Formula & System & Method & Remark & C_Q (e²qQ/h) of ⁶⁷Zn [MHz] \\
\hline
amorphous InGaZnO$_{4}$ & Zn atom (bonded to 4 O; 2.98 Å from the defect) at interstitial H (charge -1; as a hydroxyl; nearest metals Ga at 2.5 Å, Ga at 2.5 Å, Zn at 2.6 Å, Zn at 3.0 Å and In at 3.3 Å) & LAK on r2SCAN geometries & such values missed their lab check; a learned potential made the glass; it may ionize in a larger cell; metals trap two of the electrons, and in HSE06 such forms are almost never as stable as charge +1; includes a lasting rearrangement of the glass & 16.7 \\